Calculated properties

Q: What does transition-state theory on r2SCAN+rVV10 give for the etch step (*O)2SiF2 + SF4(g) → (*O)SiF3 + *OSF3 (SF4 breaking the Si-O back bond; once the site has reacted with 1 HF) on OH-terminated SiO₂(101) (α-cristobalite, single silanols, 4.9 OH nm⁻²) (1.63 nm² slab model) (remark: this method missed its lab check on barriers)?
A: The log10 of the rate of crossing the barrier in s⁻¹ (from the gas at 1 Torr, per free site, 25 °C) is -11.1, the log10 of the rate of crossing the barrier in s⁻¹ (from the gas at 1 Torr, per free site, 250 °C) is -6.5, the log10 of the rate of crossing the barrier in s⁻¹ (from the gas at 1 Torr, per free site, 600 °C) is -3.8, the log10 of the rate constant of crossing the barrier in s⁻¹ (from the adsorbed state, 25 °C) is -8.0, the log10 of the rate constant of crossing the barrier in s⁻¹ (from the adsorbed state, 250 °C) is 0.1 and the log10 of the rate constant of crossing the barrier in s⁻¹ (from the adsorbed state, 600 °C) is 4.4.

Q: What does transition-state theory on HSE06-D3(BJ)//r2SCAN+rVV10 give for the reaction SiH4(g) + Cl* → H* + SiH3Cl(g) (exchange with a surface group; the two bonds swap partners) at a surface Si atom on Cl-covered Si(001)-2×1, strained by +3.0% in its plane (lateral cell area of 2.51 nm²) (remark: not checked against measurements)?
A: The log10 of the rate of crossing the barrier in s⁻¹ (from the gas at 1 Torr, per free site, 400 °C) is -7.0, the log10 of the rate of crossing the barrier in s⁻¹ (from the gas at 1 Torr, per free site, 600 °C) is -4.6, the log10 of the rate of crossing the barrier in s⁻¹ (from the gas at 1 Torr, per free site, 800 °C) is -3.1 and the log10 of the rate of crossing the barrier in s⁻¹ (from the gas at 1 Torr, per free site, 1000 °C) is -2.0.

Q: What does transition-state theory on HSE06-D3(BJ)//r2SCAN+rVV10 give for the reaction SnH4(g) + H* → SnH3* + H2(g) (exchange with a surface group; the two bonds swap partners) at a surface Ge atom next to Ge on H-covered Si(001)-2×1 (2.36 nm² cell) (remark: not checked against measurements)?
A: The log10 of the rate of crossing the barrier in s⁻¹ (from the gas at 1 Torr, per free site, 400 °C) is -8.4, the log10 of the rate of crossing the barrier in s⁻¹ (from the gas at 1 Torr, per free site, 600 °C) is -5.7, the log10 of the rate of crossing the barrier in s⁻¹ (from the gas at 1 Torr, per free site, 800 °C) is -4.0, the log10 of the rate of crossing the barrier in s⁻¹ (from the gas at 1 Torr, per free site, 1000 °C) is -2.8, the log10 of the rate constant of crossing the barrier in s⁻¹ (from the adsorbed state, 400 °C) is -1.2 and the log10 of the rate constant of crossing the barrier in s⁻¹ (from the adsorbed state, 600 °C) is 1.9.